First-principles data

Crystal  Space group  Case  Method  Remark  Result
LaAuZn₂Ge  I4mm  -  DFT (r2SCAN)  -  cell length a 4.269 Å; cell length c 11.06 Å; ρ 8.881 g/cm³; mean distance to the closest neighbouring atom 2.704 Å; shortest interatomic contact 2.563 Å
ZnTa₂N₄  I4₁/amd  lithium incorporated on the zinc sublattice, site fraction 1/4  DFT (PBEsol)  -  calculated width of the largest electronic gap close to EF 0.260 eV; calculated ε(lowest unoccupied) − ε(highest occupied) 0.000 eV
Ru₂CoNi  R3̄m  (112̄0) face, slab thickness = 6.5 Å  hybrid DFT (HSE06)  -  D(E) averaged from about 0.2 eV below to about 0.2 eV above EF 0.443 states/eV per atom; spin polarization near the Fermi level -14.86 %; maximum local spin moment 2.273 μ_B
Ru2PtNiAl4  P4mm  Pd substituting for Ru (14-fold site), 1 in 8  hybrid DFT (HSE06)  doubtful  D(E) averaged from about 0.4 eV below to about 0.4 eV above EF 0.246 states/eV per atom
ordered AgIn₀.₅Ga₀.₅SeTe  C2  (100) face, slab thickness = 6.2 Å  hybrid DFT (HSE06)  doubtful: the cells may differ in a second way, such as a distortion that only some of them made, so their differences needn't come from the stated change  E_vac − E_CBM 4.21 eV
BaCu₃S₃  R3̄  neutral barium self-interstitial, 28-atom host supercell  DFT (PBEsol)  -  D(E) averaged from about 0.4 eV below to about 0.4 eV above EF 0.416 states/eV per atom
CaMnCl4  P2/m  sheet, 1 layer  r2SCAN+rVV10  -  enthalpy of formation -2.17 eV atom⁻¹
ordered K₁.₅Na₀.₅ZnSn  Pm  neutral potassium vacancy (site 3 of 3), vs. pure elements, 32 atoms/cell  vdW-DF2  doubtful: it includes the strain energy of another functional's geometry  defect formation enthalpy ΔHf 0.84 eV
MgGeP₂ (magnesium germanium phosphide)  I4̄2d  molybdenum incorporated on the germanium sublattice, site fraction 1/10  PET-OMat-S (machine-learned potential)  -  substitution energy E_sub 1.25 eV
BaOs₄Sb₁₂  Im3̄  neutral antisite antimony on the osmium sublattice, 34-atom host supercell  DFT (r2SCAN)  -  D(E) averaged from about 0.4 eV below to about 0.4 eV above EF 0.245 states/eV per atom
Mo₂RuNi  -  thin film exposing the (100) face, ~8 Å thick ({110} of the parent tetragonal lattice)  BEEF-vdW  -  D(E) averaged from about 0.2 eV below to about 0.2 eV above EF 0.916 states/eV per atom
Fe₆Co₃PtNi₂  P4/mmm  -  mBEEF  doubtful: it includes the strain energy of another functional's geometry  enthalpy of formation -0.16 eV atom⁻¹
Ag₂SnSe₃  Fdd2  -  PET-OMat-S (machine-learned potential)  -  enthalpy of formation -0.25 eV atom⁻¹
ScAsTe  P4/nmm  -  r2SCAN+SOC  -  D(E) averaged from about 0.2 eV below to about 0.2 eV above EF 0.337 states/eV per atom
YNbO₄ (yttrium niobate)  P2/c  (010) face, slab thickness = 10.8 Å  HSEsol  -  E_vac − E_CBM 3.39 eV
Ca₃PBr₃  Pm3̄m  -  DFT (PBEsol)  -  hole conductivity effective mass (directional harmonic mean) 0.377 m₀; G_Hill 25.77 GPa; E_Hill 63.67 GPa; C11 95.32 GPa; C12 12.45 GPa; C44 18.57 GPa